Compound; Space group; Case; Theory; Remark; Result
SrRu₂GeAs; #107; neutral Srᵢ, 25-site supercell; DFT-HSE06; -; density of states N(E) averaged over approximately EF ± 0.4 eV 0.295 states/eV per atom
RuRhTe4; P21/c; -; DFT-PBEsol; -; density of states N(E) averaged over approximately EF ± 0.4 eV 0.522 states/eV per atom
In₅AlN₂As₄; #156; neutral Hᵢ, 36-site supercell; DFT-HSE06; -; density of states N(E) averaged over approximately EF ± 0.4 eV 0.077 states/eV per atom
HfNb₅C₃N₃; #156; neutral V_N (site 1 of 3), 48-site supercell; vdW-DF3-opt1; -; density of states N(E) averaged over approximately EF ± 0.4 eV 0.401 states/eV per atom
Y-Ag-Zn compound Y₃AgZn₂; #123; -; DFT (LDA); -; density of states N(E) averaged over approximately EF ± 0.4 eV 0.846 states/eV per atom
Ba-Pt-Pd-Ga compound Ba₂PtPd₃Ga₄; #21; Cd_Pd (5-fold site), 1 in every 9 substituted; DFT-PBEsol; -; density of states N(E) averaged over approximately EF ± 0.4 eV 0.525 states/eV per atom
Cu-Zn-Ga compound Cu₉ZnGa₂; #123; neutral V_Cu (site 1 of 4), 48-site supercell; HSE12s; -; density of states N(E) averaged over approximately EF ± 0.4 eV 0.209 states/eV per atom
β-Cr₂N; -; -; BEEF-vdW; -; density of states N(E) averaged over approximately EF ± 0.4 eV 1.149 states/eV per atom
Hf-Pt-Al compound HfPtAl; #189; -; PBEsol+SOC; doubtful: the cells may differ in a second way, such as a distortion that only some of them made, so their differences needn't come from the stated change; density of states N(E) averaged over approximately EF ± 0.4 eV 0.354 states/eV per atom
hafnium silicide Hf₃Si₂; #127; Y_Hf (6-fold site), 1 in every 18 substituted; DFT-PBEsol; -; density of states N(E) averaged over approximately EF ± 0.4 eV 0.668 states/eV per atom
Rh5NiIn6; P2/m; neutral Rh vacancy (site 2 of 3), 24-atom cell; DFT-r2SCAN; -; density of states N(E) averaged over approximately EF ± 0.4 eV 0.438 states/eV per atom
Ta-Pd-Al compound Ta₂PdAl₃; #194; -; HSEsol; -; density of states N(E) averaged over approximately EF ± 0.4 eV 0.290 states/eV per atom
HfTaS2Te2; P3m1; -; r²SCAN+D3(BJ); -; density of states N(E) averaged over approximately EF ± 0.4 eV 0.431 states/eV per atom
CrGeO₄; #109; -; DFT-PBEsol; -; "density of states N(E) averaged over approximately EF ± 0.4 eV 0.212 states/eV per atom; spin polarization ratio near the Fermi energy 99.66 %; highest spin moment of any atom 1.771 Bohr magnetons"
Fe-Pt-Ni compound Fe₈Pt₃Ni; #47; neutral V_Ni, 48-site supercell; DFT-r2SCAN; -; "density of states N(E) averaged over approximately EF ± 0.4 eV 0.653 states/eV per atom; spin polarization ratio near the Fermi energy -64.61 %; net μ_spin per cell 103.2 Bohr magnetons; highest spin moment of any atom 3.185 Bohr magnetons"
vanadium boride V₃B₂; #127; Ni_V (12-fold site), 16.7% Ni-doped; DFT-PBEsol; -; density of states N(E) averaged over approximately EF ± 0.4 eV 0.605 states/eV per atom
VPt2Se4Te2; C2/m; -; rVV10; -; "density of states N(E) averaged over approximately EF ± 0.4 eV 0.551 states/eV per atom; spin polarization ratio near the Fermi energy 49.28 %; highest spin moment of any atom 1.559 Bohr magnetons"
Ca2In8Sn; Cmmm; Sc substituting for Ca, 1 in 6; DFT (LDA); -; density of states N(E) averaged over approximately EF ± 0.4 eV 0.509 states/eV per atom
AuIn2; Fm-3m; Y substituting for Au, 1 in 8; WC; doubtful; density of states N(E) averaged over approximately EF ± 0.4 eV 0.367 states/eV per atom
Hf-Mn-Ga compound Hf₂Mn₃Ga; #166; neutral Hf_Mn, 24-site supercell; DFT-HSE06; -; density of states N(E) averaged over approximately EF ± 0.4 eV 0.508 states/eV per atom
Ti-Mo-Ni compound Ti₃Mo₂Ni; #123; Zr_Ti (14-fold site), 8.33% Zr-doped; DFT-r2SCAN; -; density of states N(E) averaged over approximately EF ± 0.4 eV 1.055 states/eV per atom
Ta3B4; Immm; Sn substituting for Ta (7-fold site), 1 in 15; DFT-r2SCAN; -; density of states N(E) averaged over approximately EF ± 0.4 eV 0.256 states/eV per atom
chromium boride CrB₄; #71; -; DFT-HSE06; -; "density of states N(E) averaged over approximately EF ± 0.4 eV 0.077 states/eV per atom; modulus of rigidity (Hill average) 286.5 GPa; Young's modulus (Voigt–Reuss–Hill average) 652.4 GPa; ν (Hill average) 0.139; aggregate compressional wave velocity VP 12.50 km s⁻¹; aggregate shear-wave velocity VS 8.095 km s⁻¹"
Ca-Ir-Sn compound Ca₂IrSn₈; #123; -; optB88-vdW; -; density of states N(E) averaged over approximately EF ± 0.4 eV 0.403 states/eV per atom